Computed values

Ni3Pd4 (space group C2/m) by r2SCAN (remark: 74% if the elements aren't told apart) → Wulff area ratio A_{hkl}/A_total for the dominant form 38 %
Mn5Ni8Sn3 (space group R-3m) by r²SCAN+rVV10 (remark: 85% if the elements aren't told apart) → Wulff area ratio A_{hkl}/A_total for the dominant form 45 %
CoPd2 (space group Immm) by r2SCAN (remark: 70% if the elements aren't told apart) → Wulff area ratio A_{hkl}/A_total for the dominant form 40 %
SmHfF7 (space group P2_1) by r2SCAN (remark: with most of the surface rearranged) → Wulff area ratio A_{hkl}/A_total for the dominant form 43 %, flatness of the Wulff polyhedron 1.51
LiAc2Ge3 (space group Fmmm) by r²SCAN+rVV10 (remark: 57% if the elements aren't told apart) → Wulff area ratio A_{hkl}/A_total for the dominant form 39 %
Hf3Zr6N (space group Cmc2_1) by r2SCAN (remark: 38% if the elements aren't told apart) → Wulff area ratio A_{hkl}/A_total for the dominant form 25.7 %
Er4SiSe3 (space group I4/mmm) by r²SCAN+rVV10 (remark: 88% if the elements aren't told apart) → Wulff area ratio A_{hkl}/A_total for the dominant form 58 %
Rb2Se2O5 (space group P1) by r²SCAN+rVV10 (remark: with most of the surface rearranged) → Wulff area ratio A_{hkl}/A_total for the dominant form 27 %
Sc3SbSe2 (space group C2/c) by r²SCAN+rVV10 (remark: 100% if the elements aren't told apart) → Wulff area ratio A_{hkl}/A_total for the dominant form 67 %
Sc5Sb4Te (space group I4/m) by r²SCAN+rVV10 (remark: 100% if the elements aren't told apart) → Wulff area ratio A_{hkl}/A_total for the dominant form 67 %
Ac5SiSe4 (space group I4/m) by r²SCAN+rVV10 (remark: 80% if the elements aren't told apart) → Wulff area ratio A_{hkl}/A_total for the dominant form 50 %
Sc2Rh3Sn (space group P-3m1) by r²SCAN+rVV10 (remark: 80% if the elements aren't told apart) → Wulff area ratio A_{hkl}/A_total for the dominant form 40 %
Mn3CoSi4 (space group R3) by r²SCAN+rVV10 (remark: 51% if the elements aren't told apart) → Wulff area ratio A_{hkl}/A_total for the dominant form 26 %
Sb2AsSe (space group Cm) by r²SCAN+D4 → Wulff area ratio A_{hkl}/A_total for the dominant form 23 %, Wulff shape sphericity Ψ 0.90
MgTi5N6 (space group C2/m) by r2SCAN (remark: 100% if the elements aren't told apart) → Wulff area ratio A_{hkl}/A_total for the dominant form 67 %
TbDy3Al8 (space group R3m) by r2SCAN (remark: 55% if the elements aren't told apart) → Wulff area ratio A_{hkl}/A_total for the dominant form 27 %